Computed values

- Ti3MoN2 [Imm2, No. 44], (0 1 0) face, film 8.3 angstroms in thickness: DFT-r2SCAN average nearest-neighbor distance 2.021 Å, separation of the film's two opposite outermost atomic planes 6.493 Å, shortest interatomic contact 1.958 Å
- Ga2CS [R3m], neutral Ga interstitial, 28-atom cell, from the pure elements: PW91 (remark: doubtful: it includes the strain energy of another functional's geometry) E_form 4.39 eV
- Pt3GeSi [Cmcm, No. 63], Sb_{Ge} center, 1-in-6 replacement: DFT-r2SCAN average DOS within approximately ±0.4 eV of the Fermi level 0.306 states/eV per atom
- ordered Sc0.8In0.2N [C2/m, No. 12], (1 0 0) face, film 13.8 angstroms in thickness: PET-MAD-S 1.6+D3(BJ) (machine-learned potential) surface formation energy 3.89 J/m2
- MnNi3F8 [P2/m], neutral Ni vacancy (site 1 of 2), 24-atom cell, from the pure elements: DFT-PBEsol (remark: doubtful) E_form 1.32 eV
- HfSn3S5Se2Te [P1, No. 1]: DFT-PBE mean Hf–neighbor distance (6 nearest neighbors) 2.663 Å
- Sb, (0001) film, about 7 Å thick, with Sn for the outermost Sb: LDA+SOC average DOS within approximately ±0.2 eV of the Fermi level 0.709 states/eV per atom
- MgPbO2 [P4mm, No. 99], 2D sheet, 1L: r²SCAN+rVV10 (remark: doubtful) IP 4.91 eV
- rock-salt InN [Fm-3m]: PBEsol+D3(BJ) (remark: doubtful) average DOS within approximately ±0.4 eV of the Fermi level 0.043 states/eV per atom
- beta-Ga2O3 [C2/m], (100) surface, 6.0 Å film: DFT-PBE IP 7.18 eV
- L12-ordered Au3Cu, Zn_{Cu} center, 1-in-8 replacement: DFT-PBEsol lattice parameter a 3.980 Å, mean distance between the dopant and its 12 nearest neighbours 2.825 Å, lattice volume change on a per-atom basis 0.458 %
- ordered Hf0.5Ti0.5Si [Pmn21, No. 31], (1 0 0) face, film 5.5 angstroms in thickness: DFT-PBE surface formation energy 1.90 J/m2
- Ge6Si [C2/m, No. 12], V_{Ge}⁰ center (site 1 of 6), supercell of 42 atoms, under silicon-rich conditions: DFT-PBE (remark: doubtful) E_form 2.53 eV
- FeCoPtNi [Pm, No. 6]: DFT-PBEsol ΔEf -0.05 eV/atom
- TaMo2ReS8 [Pmm2, No. 25], Mo_{i}⁰ center, supercell size: 24 atoms: PBE+D3(BJ) (remark: doubtful) total spin moment ms of the cell 0.320 μ_B, maximum site-projected spin moment 0.100 μ_B
- Cd2HgSeTe2 [P3m1, No. 156]: DFT-PBEsol K0 44 GPa